{"compound": "SnGeSSe", "space_group": "Pm", "system": "neutral Se-on-S antisite (next to 3 Sn), 32-atom cell, from the pure elements", "method": "revTPSS", "remark": "doubtful: it includes the strain energy of another functional's geometry", "formation enthalpy [eV]": 0.03}
{"compound": "arsenic selenide", "system": "point defect V_As× (3-fold site) in a sheet, Se-rich case, periodic cell with 30 atoms", "method": "PW91", "remark": "doubtful: it includes the strain energy of another functional's geometry", "formation enthalpy [eV]": 1.36}
{"compound": "SnGeSi", "space_group": "P3m1", "system": "neutral Si vacancy (next to 3 Si and 1 Sn), 24-atom cell, from the pure elements", "method": "PET-OMAD-S (machine-learned potential)", "formation enthalpy [eV]": 1.24}
{"compound": "La1 Mg4 Si3", "space_group": "No. 123", "system": "point defect V_Si× (9-fold site), pure-element reservoirs, 32-atom supercell", "method": "PBEsol", "formation enthalpy [eV]": 1.57}
{"compound": "2H-aluminum phosphide", "system": "point defect Al_P×, P-rich case, periodic cell with 36 atoms", "method": "LDA", "remark": "doubtful", "formation enthalpy [eV]": 5.56}
{"compound": "Mo2 Si6 W1", "space_group": "No. 21", "system": "point defect Mo_W×, pure-element reservoirs, 36-atom supercell", "method": "MACE-MPA-0 (machine-learned potential)", "formation enthalpy [eV]": -0.60}
{"compound": "willemite-II Si3N4", "space_group": "I-43d", "system": "neutral O interstitial, 28-atom cell, N-rich", "method": "MACE-MPA-0+D3(BJ) (machine-learned potential)", "formation enthalpy [eV]": 2.52}
{"compound": "Pb2ZrTiO6", "space_group": "Pm", "system": "neutral O vacancy (next to 1 Zr), 30-atom cell, from the pure elements", "method": "MACE-MPA-0 (machine-learned potential)", "remark": "doubtful: it relaxed to a cell whose proportions differ from the given one's by over 8%", "formation enthalpy [eV]": 4.67}
{"compound": "ordered W0.25Mo0.75SeTe", "space_group": "No. 44", "system": "point defect W_Mo× (next to 3 Se and 3 Te), pure-element reservoirs, 24-atom supercell", "method": "r²SCAN+rVV10", "remark": "doubtful: it includes the strain energy of another functional's geometry", "formation enthalpy [eV]": 0.55}
{"compound": "ordered Si0.5Ge0.5", "space_group": "No. 1", "system": "point defect Ge_Si× (site 1 of 5), Ge-rich case, periodic cell with 30 atoms", "method": "LDA", "remark": "doubtful: it includes the strain energy of another functional's geometry", "formation enthalpy [eV]": 0.05}
{"compound": "ordered Mg0.375Zn0.625O", "space_group": "No. 38", "system": "point defect V_Zn× (site 1 of 3), pure-element reservoirs, 32-atom supercell", "method": "PBE", "remark": "doubtful: it includes the strain energy of another functional's geometry", "formation enthalpy [eV]": 5.92}
{"compound": "thortveitite-type indium disilicate", "system": "point defect V_Si×, pure-element reservoirs, 33-atom supercell", "method": "SevenNet-l3i5+D3(BJ) (machine-learned potential)", "formation enthalpy [eV]": 15.00}